First-principles data

When Sn on Si's site next to interstitial F in diamond cubic Si (space group Fd-3m) (charge 0, spin 1/2, about Cs symmetry, nucleus: F with 1 Si at 1.66 Å and 1 Sn at 2.20 Å, part of the defect, 2.2 Å from the atom with the most spin) is calculated with r2SCAN on HSE06 geometries (remark: this charge is never the stable one; probably depends on the cell's size), the net spin within the atom's Voronoi cell is 0.021 electrons.